Simulation summary

B3LYP-D4/C-PCM run on intermediate formed during Al–N scission of the AlN model cluster Al(OH)2(H2O)-NHAl(OH)2(H2O) by aqueous HBr, 3 further explicit waters, etchant at 1 mol/L, its parts already together, a path on which the metal first binds the new group; at this point: with the bond whole and a new group other than water on the metal finished: d(Al–N) for the bond to the leaving group = 1.987 Å, new Al–Br bond length = 2.618 Å, bond angle between the newly attached and departing groups = 89 degrees